Simulation summary

Hf2MnSi2 in C2/m, No. 12 by DFT-r2SCAN -> plasma frequency 2.04 eV, rms Fermi velocity 2.13 ×10⁵ m/s, resistivity times mean free path 29.6 ×10⁻¹⁶ Ω m², lowest plasma frequency 1.51 eV, highest plasma frequency 2.37 eV, resistivity times mean free path along best axis 23.1 ×10⁻¹⁶ Ω m²